DFT results

We ran CAM-B3LYP on BeHg3S4 (P-43m, cubic) and found that its calculated E_gap is 3.91 eV.
We ran DD-RSH-CAM on CaMg2As2O8 (P-3) and found that its calculated E_gap is 8.43 eV.
When cuprite (dicopper oxide) (at 2 GPa) is calculated with vdW-DF-cx, the calculated E_gap is 0.54 eV. Experimentally, Cu2O (Pn-3m) at ambient pressure has a band gap of 2.1 eV (298 K).
When CdGaSbTe (R3m, rhombohedral) is calculated with r2SCAN, the calculated E_gap is 0.26 eV.
We ran PBEsol on Ba3STe2 (P-3m1, trigonal) and found that its calculated E_gap is 1.39 eV.
When 1T-hafnium(IV) sulfide (P-3m1, trigonal) (-3% uniaxial strain along [11-20]) is calculated with SOGGA11-X, the calculated E_gap is 3.26 eV. When unstrained HfS2 (P-3m1) is measured, the band gap is 2.0 eV (indirect).
We ran HSE06 on Y4CNO2 (I4/mmm, tetragonal) (on the lattice of Sc4CNO2) and found that its calculated E_gap is 0.00 eV.
When AgTaSe3 (Cmcm, orthorhombic) (on the lattice of AgTaS3) is calculated with HSE06, the calculated E_gap is 0.00 eV.